First-principles data

Formula  Functional  Log10 of the threshold drift in mV  Log10 of the gate leakage in A/cm²  Log10 of the telegraph noise in µV
fourfold-coordinated F adjacent to Y in a 3.2 nm HfO<sub>2</sub> film on 1.4 nm of SiO<sub>2</sub>  VASP (PBEsol, Makov-Payne)  -0.773  -4.05  2.31